Computed values

gaseous PdCp(NH2), name: amido(cyclopentadienyl)palladium
functional: ωB97M-V//ωB97X-D3(BJ)
Pd 4d character of the added electron's orbital after structural rearrangement of the anion: 52 %
N 2p character of the added electron's orbital after structural rearrangement of the anion: 27 %
C 2p character of the added electron's orbital after structural rearrangement of the anion: 12 %
Pd 5s character of the added electron's orbital after structural rearrangement of the anion: 4 %
excess-electron orbital weight outside the occupied shells of the isolated atoms (rearranged anion): 5 %
spatial extent (rms radius) of the excess-electron orbital in the anion at its rearranged geometry: 1.8 Å